{"formula": "orthorhombic potassium sodium rhenium hydride (KNaReH9)", "sg": "Pnma, No. 62", "xc": "r2SCAN", "% change in a per 1% change in cell volume": 0.31, "percentage b-axis strain at 1% volumetric strain": 0.35, "relative change in cell parameter c (%) for a relative volume change of 1%": 0.34}
{"formula": "monoclinic Ga2S3", "xc": "r2SCAN", "% change in a per 1% change in cell volume": 0.44, "percentage b-axis strain at 1% volumetric strain": 0.37, "relative change in cell parameter c (%) for a relative volume change of 1%": 0.20}